DFT results

Formula  Space group  Case  Method  Remark  Result
orthorhombic CaB2S4  Cccm  -  LAK  -  formation enthalpy -1.09 eV per atom
monoclinic AsNS2F6  C2/m  pressurized to 2 GPa  HSE06+D3  -  calculated Eg 3.40 eV
rhombohedral Na2ZrSeO6  R-3  -1% (0001) biaxial strain  HSE06 hybrid DFT  -  calculated minimum vertical band gap 3.970 eV; E_strained − E_unstrained 2.441 meV/atom; mean in-plane stress (negative in compression) -3.354 GPa
monoclinic Co4NiPt3  Cm  -  DFT (PBEsol)  -  volume per atom 12.4 Å3/atom
rhombohedral In8As7Sb  R3  +1.5% uniaxial deformation along [11-20]  PBEsol+D3  -  calculated Eg 0.00 eV
tetragonal Co3AlS4  I-42m  -  MACE-MPA-0 (machine-learned potential)  -  bulk elastic modulus 68 GPa
BeMg3S4  I-42m  -  HSE06 hybrid DFT  -  calculated minimum vertical band gap 4.536 eV; directionally averaged hole effective mass (harmonic mean) 0.634 m_e
rhombohedral Sn3HgSTe3  R3m  -  DFT (PBEsol)  -  formation enthalpy -0.26 eV per atom
TaTiPtAl3  P-3m1  P-3m1 order with 62% unlike pairs  r2SCAN meta-GGA  -  volume per atom 15.4 Å3/atom
MgAg2Cd  P4/mmm  -  LAK  -  formation enthalpy -0.06 eV per atom
orthorhombic MgZn4Se4Te  Imm2  -1.2% (001) biaxial strain  PET-MAD-S 1.6+D3(BJ) (machine-learned potential)  -  volume per atom 23.9 Å3/atom
cubic Ti4Pt7Ge6  Im-3m  pressurized to 2.5 GPa  LAK  -  density of states within about 0.4 eV of the Fermi energy 0.502 states/eV per atom; spin polarization near the Fermi level 43.47 %; max. atomic spin moment ms 1.121 μB
monoclinic Pt5Cu7  Cm  (001) plane strained biaxially by +3%, remaining dimensions unchanged  DFT (PBEsol)  -  density of states within about 0.4 eV of the Fermi energy 0.694 states/eV per atom; E_strained − E_unstrained 28.83 meV/atom; mean in-plane stress (negative in compression) 11.25 GPa
tetragonal Ti5Cu4Al  P4/mmm  -  r²SCAN+rVV10  -  volume per atom 14.4 Å3/atom
tetragonal AlGaTe2  P4/nmm  -1.5% (001) biaxial strain  r2SCAN meta-GGA  -  ε⊥ (normal to the (001) plane) 0.700 %
cubic Pb2MnWO6  Fm-3m  -  HSE06 hybrid DFT  doubtful: it includes the strain energy of another functional's geometry  formation enthalpy -1.70 eV per atom
orthorhombic SiGeO4  Cmmm  -  DFT (PBEsol)  -  total (electronic + ionic) dielectric constant 12.2
rhombohedral Ga7P6Sb  R3m  -  HSE06 hybrid DFT  -  calculated minimum vertical band gap 0.681 eV
tetragonal Ca2ZrTiN4  P4mm  -  DFT (PBEsol)  -  calculated Eg 0.95 eV
rhombohedral Sr2RhZn  R3m  -  SevenNet-l3i5 (machine-learned potential)  without LO-TO splitting  ω_max(Γ) 206 cm-1
tetragonal Mg2Hg3S4Se  I-4m2  -  PET-OMat-S (machine-learned potential)  -  wavenumber of the lowest-lying optical phonon at the Brillouin zone centre (negative if imaginary) 26.17 cm-1
tetragonal ZrGeO4  I41/a  strained +4.5% in shear between [100] and [001]  r2SCAN meta-GGA  doubtful  directionally averaged hole effective mass (harmonic mean) 1.372 m_e
Ba2Li2HfS5  C2/m  -  DFT (PBEsol)  -  bulk elastic modulus 46 GPa
tetragonal Ba4Hf3Se10  I4/mmm  -  PET-MAD-S 1.6 (machine-learned potential)  -  formation enthalpy -1.95 eV per atom